Calculated properties

| compound | case | theory | remark | nuclear quadrupole coupling constant C_Q of ⁷¹Ga [MHz] |
|---|---|---|---|---|
| a-GaZnO (Ga:Zn = 5:1) | Ga atom (bonded to 3 O and 1 H; to 4 O without the defect; 1.73 Å from the defect) at an O vacancy holding one H (charge +1; as H on metal; the missing O was bonded to 3 Ga; nearest metals Ga at 1.6 Å, Ga at 1.9 Å, Ga at 3.0 Å, Ga at 3.2 Å and Ga at 3.6 Å) | LAK on r2SCAN geometries | such values missed their lab check; a learned potential made the glass; includes a lasting rearrangement of the glass | -32.2 |